DFT results

According to HSE06, Pt substituting for Ni (6-fold site) in La7Ni16 (space group Fmm2) (1 in 32) has a substitutional energy of -1.58 eV.
At the PET-MAD-S 1.6 (machine-learned potential) level, a platinum substitutional on gold (PtAu) (site 1 of 3) in Au₄Ba₃ (space group R3̄) (1 out of 16) shows a substitutional energy of -0.24 eV.
According to PET-MAD-S 1.6 (machine-learned potential), Zn substituting for Ag in La5Ag (space group P4/mmm) (1 in 4) (remark: doubtful: it relaxed to a cell whose proportions differ from the given one's by over 8%) has a substitutional energy of -0.19 eV.
At the r²SCAN+D3(BJ)-ATM level, a selenium substitutional on iodine (SeI) in NaH₄O₂I (space group P1̄) (1 out of 6) shows a substitutional energy of 2.45 eV.
At the optB88-vdW level, a bromine substitutional on oxygen (BrO) in LiNbO3-type TiMgO₃ (1 out of 24) (remark: doubtful: it includes the strain energy of another functional's geometry) shows a substitutional energy of 6.12 eV.
At the PBEsol level, a phosphorus substitutional on tin (PSn) in LN-type SnZnO₃ (1 out of 8) shows a substitutional energy of 1.16 eV.
According to r²SCAN+rVV10+SOC, Cd substituting for Ag in NaAgIn2Te4 (space group I-4) (1 in 4) (remark: doubtful: it includes the strain energy of another functional's geometry) has a substitutional energy of 0.21 eV.
At the r²SCAN+rVV10 level, a gold substitutional on palladium (AuPd) (next to 2 Ga, 2 In and 7 Pd) in Ga₂InPd₈ (space group Immm) (1 out of 24) (remark: doubtful: it includes the strain energy of another functional's geometry) shows a substitutional energy of 0.11 eV.
According to PBEsol, Fe substituting for Mn (6-fold site) in Cr3Mn3Te8 (space group R-3m) (1 in 6) has a substitutional energy of 0.19 eV.
According to SevenNet-0 (machine-learned potential), an aluminum substitutional on nickel (AlNi) in NiMgSi (space group P4/nmm) (1 out of 8) has a substitutional energy of 1.04 eV.
At the PBEsol level, a zinc substitutional on iron (ZnFe) in Ni₃PtCo₃Fe (space group R3̄m) (1 out of 4) shows a substitutional energy of -0.33 eV.
According to r2SCAN, Fe substituting for Cu in Cu2HgSiS4 (space group Pmn21) (1 in 8) has a substitutional energy of 0.70 eV.
At the HSE06 level, Pd substituting for Cu in Pt2CuZn (space group P4/mmm) (1 in 8) shows a substitutional energy of 0.50 eV.
At the PET-OMat-S (machine-learned potential) level, a rhodium substitutional on tin (RhSn) in cubic SnO₂ (space group Pa3̄) (1 out of 16) shows a substitutional energy of 3.16 eV.
According to r2SCAN, P substituting for Se in RbNa2TaSe4 (space group I-42m) (1 in 16) (remark: doubtful: it includes the strain energy of another functional's geometry) has a substitutional energy of 2.93 eV.
According to HSE06, a hafnium substitutional on niobium (HfNb) (next to 2 C and 4 N) in Nb₃TiC₂N₂ (space group I4/mmm) (1 out of 12) has a substitutional energy of -1.30 eV.
At the r2SCAN level, F substituting for O in BaSr3Sb2O (space group I4mm) (1 in 5) shows a substitutional energy of 0.31 eV.
At the r2SCAN level, W substituting for Nb in NbGe2 (space group P3212) (1 in 9) shows a substitutional energy of 1.54 eV.
According to LDA, a tin substitutional on antimony (SnSb) (3-fold site) in BaSb₃ (space group C2/m) (1 out of 24) (remark: doubtful: it includes the strain energy of another functional's geometry) has a substitutional energy of -0.10 eV.
According to r²SCAN+SOC, a calcium substitutional on strontium (CaSr) in ZnSrSb₂ (space group P4/nmm) (1 out of 8) (remark: doubtful: it includes the strain energy of another functional's geometry) has a substitutional energy of 0.33 eV.
At the r²SCAN+D3(BJ)-ATM level, a sulfur substitutional on boron (SB) in HfB₂ (space group P3̄m1) (1 out of 36) shows a substitutional energy of 5.11 eV.
At the LDA level, a zinc substitutional on cadmium (ZnCd) (site 1 of 3) in Hg₅Cd₃Se₈ (space group Pm) (1 out of 6) (remark: doubtful: it includes the strain energy of another functional's geometry) shows a substitutional energy of -0.19 eV.
According to r²SCAN+rVV10, Pb substituting for In (next to 1 As and 3 Sb) in In3Ga2AsSb4 (space group P1) (1 in 9) (remark: doubtful) has a substitutional energy of 1.11 eV.
According to PBEsol, Ti substituting for Ta in TaNbCo3Cu (space group R3m) (1 in 4) has a substitutional energy of -0.26 eV.